Q: What does optB88-vdW+U give for monoclinic indium orthovanadate (#12)?
A: The calculated maximum gap around the Fermi energy is 3.250 eV and the calculated HOMO-LUMO gap is 3.250 eV.

Q: What does PET-OMat-S (machine-learned potential) give for Pd substituting for Pt (site 1 of 2) in RhPt3 (P4/mmm) (under +2.4% of biaxial strain in the (001) plane, 1 in 24)?
A: The energy of substitution is 0.01 eV.

Q: What does MACE-MPA-0+D3(BJ) (machine-learned potential) give for Li substituting for Cu in chalcopyrite CuAlS2 (I-42d) (1 in 10)?
A: The energy of substitution is -1.97 eV.

Q: What does HSE06 hybrid DFT give for Al substituting for Si in YAu2Si2 (I4/mmm) (1 in 10)?
A: The energy of substitution is -0.30 eV.

Q: What does PET-OMAD-S (machine-learned potential) give for GaAlBAs3 (#8)?
A: The shear modulus (VRH average) is 48.76 GPa, the isotropic Young's modulus in the Voigt–Reuss–Hill (VRH) scheme is 122.0 GPa, the Poisson's ratio (Hill) is 0.251, the HV (empirical estimate) is 7.363 GPa, the polycrystalline longitudinal elastic wave velocity vl is 5.561 km/s and the transverse acoustic velocity vT in polycrystalline form is 3.207 km/s.

Q: What does r²SCAN+SOC give for LaRh6Ge3As (#187)?
A: The N(E) within ~0.4 eV of EF is 0.381 states/eV per atom.

Q: What does HSE06 hybrid DFT give for a substitutional Nb impurity at the Mo site in Mo2RhCo (#123) (1-in-16 replacement)?
A: The N(E) within ~0.4 eV of EF is 0.456 states/eV per atom.

Task: estimate the DFT (PBEsol) result for a neutral vacancy on the Sb sublattice in La4SbN2 (#11) (28-atom supercell, referenced to the pure elements).
Answer: E_form 3.21 eV